HSE06 ΔSCF on r2SCAN+rVV10 geometries predicts that a surface Ge atom (bonded to H and 3 Ge; 2.8 Å below the adsorbate-free surface's top heavy atom) beside reacted F2 (split into 2 × F (on Si)) on OH/H-terminated Si₀.₅Ge₀.₅(100) (OH on Si and H on Ge of each dimer, alternating sides along the row) (coverage 0.82 × 10¹⁴ cm⁻²) (remark: one random arrangement of the alloy; a 3p hole stands in for the 3d one; other products may be lower) has a Ge 3d5/2 BE (vs. E_vac of the adsorbate-free surface, one-point calibration to experiment) of 33.33 eV and a ΔEB(Ge 3d5/2) relative to the substrate line of -0.09 eV.